First-principles data

Crystal	Symmetry	Case	Functional	Remark	γ_surf [J m⁻²]
tetragonal HgZn₄Te₅	I4̄m2, No. 119	(100)-oriented surface, t_film = 4.4 Å	r2SCAN+D3(BJ)+SOC	doubtful: it includes the strain energy of another functional's geometry	0.33